amorphous InGaZnO_x (In/Ga/Zn molar ratio 3/2/1), O atom (bonded to 2 In and 2 Ga; 3.31 Å from the defect) at interstitial H (charge +1; as a hydroxyl; nearest metals Ga at 2.4 Å, Ga at 2.6 Å, Ga at 2.6 Å, In at 2.6 Å and In at 2.9 Å) | LAK on r2SCAN geometries (remark: such values missed their lab check; a learned potential made the glass) | quadrupole coupling C_Q of ¹⁷O: 3.38 MHz
amorphous In-Ga oxide (In:Ga = 1:1), O atom (bonded to 3 In and 1 Ga; 3.54 Å from the defect) at an O vacancy holding one H (charge -1; as H on metal; the missing O was bonded to 3 In and 1 Ga; nearest metals Ga at 1.5 Å, In at 2.4 Å, In at 2.4 Å, In at 2.5 Å and Ga at 3.6 Å) | LAK on r2SCAN geometries (remark: such values missed their lab check; a learned potential made the glass; it may ionize in a larger cell; metals trap two of the electrons, and in HSE06 such forms are almost never as stable as charge +1) | quadrupole coupling C_Q of ¹⁷O: -1.80 MHz
amorphous In-Ga-Zn oxide (In:Ga:Zn = 1:2:1), O atom (bonded to 2 Ga and 1 Zn; 3.48 Å from the defect) at interstitial H (charge -1; as a hydroxyl; nearest metals In at 2.7 Å, In at 2.9 Å, Ga at 3.1 Å, Ga at 3.2 Å and In at 3.2 Å) | LAK on r2SCAN geometries (remark: such values missed their lab check; a learned potential made the glass; metals trap two of the electrons, and in HSE06 such forms are almost never as stable as charge +1; includes a lasting rearrangement of the glass) | quadrupole coupling C_Q of ¹⁷O: 5.21 MHz
amorphous In-Zn oxide (In:Zn = 2:1), O atom (bonded to 2 In and 2 Zn; 3.17 Å from the defect) at an O vacancy holding two H (charge 0; as two H on metals; the missing O was bonded to 4 In; nearest metals In at 1.7 Å, In at 2.4 Å, In at 2.4 Å, In at 2.8 Å and Zn at 3.7 Å) | DFT (r2SCAN) (remark: such values missed their lab check; a learned potential made the glass; includes a lasting rearrangement of the glass) | quadrupole coupling C_Q of ¹⁷O: 1.90 MHz | field-gradient asymmetry η: 0.54
amorphous InGaZnO_x (In/Ga/Zn molar ratio 3/1/1), O atom (bonded to 2 In and 2 Zn at 1.94 to 2.29 Å), quenched structure 6, no defects | DFT (r2SCAN) (remark: such values missed their lab check; a learned potential made the glass) | quadrupole coupling C_Q of ¹⁷O: -1.72 MHz | field-gradient asymmetry η: 0.84
In-Ga-O in the amorphous phase (In:Ga at. ratio 1:5), O atom (of a hydroxyl; neighbours Ga at 1.91 Å (which has 4 O), Ga at 2.03 Å (5 O); H at 1.005 Å; 1.0 Å from the defect) at interstitial H (charge -1; as a hydroxyl; nearest metals Ga at 2.5 Å, Ga at 2.5 Å, Ga at 2.6 Å, Ga at 2.6 Å and Ga at 2.9 Å) | DFT (r2SCAN) (remark: such values missed their lab check; a learned potential made the glass; metals trap two of the electrons, and in HSE06 such forms are almost never as stable as charge +1; includes a lasting rearrangement of the glass) | quadrupole coupling C_Q of ¹⁷O: 5.72 MHz | field-gradient asymmetry η: 0.32
amorphous InGaZnO_x (In/Ga/Zn molar ratio 2/1/3), O atom (bonded to 1 In, 1 Ga and 2 Zn at 1.87 to 2.31 Å), quenched structure 4, no defects | DFT (r2SCAN) (remark: such values missed their lab check; a learned potential made the glass; the sign means little, as η is near 1) | quadrupole coupling C_Q of ¹⁷O: -2.83 MHz | field-gradient asymmetry η: 0.95
amorphous InGaZnO_x (In/Ga/Zn molar ratio 5/1/6), O atom (bonded to 3 In and 1 Zn; 2.77 Å from the defect) at interstitial H (charge -1; as H on metal; nearest metals Zn at 1.6 Å, In at 2.0 Å, Zn at 2.4 Å, Zn at 2.6 Å and Zn at 3.2 Å) | HSE06 on r2SCAN geometries (remark: such values missed their lab check; a learned potential made the glass; usually not the lowest form at this charge; includes a lasting rearrangement of the glass) | quadrupole coupling C_Q of ¹⁷O: 3.05 MHz
In-Zn-O in the amorphous phase (In:Zn at. ratio 1:2), O atom (bonded to 3 In; 3.70 Å from the defect) at an O vacancy (charge +2; the missing O was bonded to 2 In and 2 Zn; nearest metals Zn at 2.1 Å, Zn at 2.3 Å, In at 2.4 Å, In at 2.4 Å and Zn at 2.8 Å) | HSE06 on r2SCAN geometries (remark: such values missed their lab check; a learned potential made the glass; includes a lasting rearrangement of the glass) | quadrupole coupling C_Q of ¹⁷O: 4.80 MHz
amorphous InGaZnO_x (In/Ga/Zn molar ratio 10/1/1), O atom (bonded to 3 In and 1 Zn; 3.17 Å from the defect) at an O vacancy (charge +2; the missing O was bonded to 2 In and 1 Zn; nearest metals Zn at 2.2 Å, In at 2.3 Å, In at 2.9 Å, Ga at 3.0 Å and In at 3.6 Å) | DFT (r2SCAN) (remark: such values missed their lab check; a learned potential made the glass) | quadrupole coupling C_Q of ¹⁷O: -3.35 MHz | field-gradient asymmetry η: 0.29
Ga-Zn-O in the amorphous phase (Ga:Zn at. ratio 1:1), O atom (bonded to 2 Ga and 1 Zn at 1.81 to 2.27 Å), quenched structure 7, no defects | DFT (r2SCAN) (remark: such values missed their lab check; a learned potential made the glass; the sign means little, as η is near 1) | quadrupole coupling C_Q of ¹⁷O: 4.50 MHz | field-gradient asymmetry η: 0.95
amorphous In-Ga oxide (In:Ga = 2:1), O atom (bonded to 3 Ga; 2.38 Å from the defect) at interstitial H (charge -1; as H on metal; nearest metals Ga at 1.8 Å, In at 1.9 Å, Ga at 2.5 Å, Ga at 2.9 Å and Ga at 3.1 Å) | HSE06 on r2SCAN geometries (remark: such values missed their lab check; a learned potential made the glass; usually not the lowest form at this charge) | quadrupole coupling C_Q of ¹⁷O: 7.18 MHz
amorphous InGaZnO_x (In/Ga/Zn molar ratio 1/3/2), O atom (bonded to 2 In and 2 Ga; 2.93 Å from the defect) at interstitial H (charge +1; as a hydroxyl; nearest metals Ga at 2.5 Å, Ga at 2.5 Å, Ga at 3.3 Å, Zn at 3.4 Å and Ga at 3.5 Å) | HSE06 on r2SCAN geometries (remark: such values missed their lab check; a learned potential made the glass) | quadrupole coupling C_Q of ¹⁷O: 1.03 MHz
amorphous InGaZnO_x (In/Ga/Zn molar ratio 2/1/1), O atom (bonded to 3 In and 1 Zn; 2.75 Å from the defect) at an O vacancy (charge +2; the missing O was bonded to 2 In and 1 Ga; nearest metals In at 2.0 Å, In at 2.3 Å, Ga at 2.5 Å, In at 3.1 Å and In at 3.4 Å) | LAK on r2SCAN geometries (remark: such values missed their lab check; a learned potential made the glass; includes a lasting rearrangement of the glass) | quadrupole coupling C_Q of ¹⁷O: -1.47 MHz
Ga-Zn-O in the amorphous phase (Ga:Zn at. ratio 1:5), O atom (bonded to 4 Zn; 3.40 Å from the defect) at interstitial H (charge +1; as a hydroxyl; nearest metals Zn at 2.4 Å, Zn at 2.6 Å, Zn at 3.1 Å, Ga at 3.1 Å and Zn at 3.1 Å) | DFT (r2SCAN) (remark: such values missed their lab check; a learned potential made the glass) | quadrupole coupling C_Q of ¹⁷O: 1.33 MHz | field-gradient asymmetry η: 0.76
amorphous InGaZnO_x (In/Ga/Zn molar ratio 4/1/1), O atom (bonded to 1 In and 2 Zn; 2.96 Å from the defect) at an O vacancy holding one H (charge -1; as H on metal; the missing O was bonded to 3 In and 1 Zn; nearest metals In at 1.9 Å, Zn at 2.2 Å, In at 2.3 Å, In at 2.5 Å and Ga at 3.2 Å) | DFT (r2SCAN) (remark: such values missed their lab check; a learned potential made the glass; it may ionize in a larger cell; metals trap two of the electrons, and in HSE06 such forms are almost never as stable as charge +1) | quadrupole coupling C_Q of ¹⁷O: 4.54 MHz | field-gradient asymmetry η: 0.40
In-Zn-O in the amorphous phase (In:Zn at. ratio 1:3), O atom (bonded to 4 Zn; 3.06 Å from the defect) at interstitial H (charge -1; as H on metal; nearest metals Zn at 1.6 Å, In at 1.9 Å, Zn at 2.4 Å, Zn at 3.1 Å and Zn at 3.4 Å) | LAK on r2SCAN geometries (remark: such values missed their lab check; a learned potential made the glass; usually not the lowest form at this charge) | quadrupole coupling C_Q of ¹⁷O: 1.30 MHz
amorphous In-Ga-Zn oxide (In:Ga:Zn = 2:3:1), O atom (bonded to 1 In, 2 Ga and 1 Zn at 1.84 to 2.29 Å), defect-free, quenched sample 8 | HSE06 on r2SCAN geometries (remark: such values missed their lab check; a learned potential made the glass) | quadrupole coupling C_Q of ¹⁷O: 3.49 MHz
amorphous InGaZnO4 (cooled at 3 K/ps), O atom (bonded to 1 In and 2 Ga; 3.66 Å from the defect) at an O vacancy (charge +2; the missing O was bonded to 2 In and 2 Zn; nearest metals Zn at 2.1 Å, In at 2.2 Å, In at 2.3 Å, Zn at 2.5 Å and Ga at 2.7 Å) | LAK on r2SCAN geometries (remark: such values missed their lab check; a learned potential made the glass; includes a lasting rearrangement of the glass) | quadrupole coupling C_Q of ¹⁷O: 4.91 MHz
Ga-Zn-O in the amorphous phase (Ga:Zn at. ratio 5:1), O atom (bonded to 2 Ga and 1 Zn at 1.82 to 2.20 Å), quenched structure 4, no defects | HSE06 on r2SCAN geometries (remark: such values missed their lab check; a learned potential made the glass) | quadrupole coupling C_Q of ¹⁷O: 4.36 MHz
In-Zn-O in the amorphous phase (In:Zn at. ratio 1:1), O atom (bonded to 1 In and 3 Zn; 2.95 Å from the defect) at an O vacancy holding one H (charge -1; as H on metal; the missing O was bonded to 1 In and 2 Zn; nearest metals Zn at 1.7 Å, Zn at 1.9 Å, In at 2.1 Å, Zn at 3.3 Å and Zn at 3.5 Å) | DFT (r2SCAN) (remark: such values missed their lab check; a learned potential made the glass; it may ionize in a larger cell; metals trap two of the electrons, and in HSE06 such forms are almost never as stable as charge +1) | quadrupole coupling C_Q of ¹⁷O: -2.14 MHz | field-gradient asymmetry η: 0.53
In-Ga-O in the amorphous phase (In:Ga at. ratio 1:2), O atom (bonded to 1 In and 3 Ga at 1.91 to 2.16 Å), quenched structure 5, no defects | HSE06 on r2SCAN geometries (remark: such values missed their lab check; a learned potential made the glass) | quadrupole coupling C_Q of ¹⁷O: -1.90 MHz
amorphous InGaZnO_x (In/Ga/Zn molar ratio 1/3/6), O atom (bonded to 2 Ga and 1 Zn at 1.84 to 2.01 Å), quenched structure 8, no defects | HSE06 on r2SCAN geometries (remark: such values missed their lab check; a learned potential made the glass) | quadrupole coupling C_Q of ¹⁷O: 5.30 MHz
Ga-Zn-O in the amorphous phase (Ga:Zn at. ratio 1:2), O atom (bonded to 1 Ga and 3 Zn; 2.61 Å from the defect) at interstitial H (charge -1; as a hydroxyl; nearest metals Zn at 2.2 Å, Zn at 2.4 Å, Zn at 2.4 Å, Zn at 2.4 Å and Zn at 2.7 Å) | HSE06 on r2SCAN geometries (remark: such values missed their lab check; a learned potential made the glass; metals trap two of the electrons, and in HSE06 such forms are almost never as stable as charge +1; includes a lasting rearrangement of the glass) | quadrupole coupling C_Q of ¹⁷O: 2.77 MHz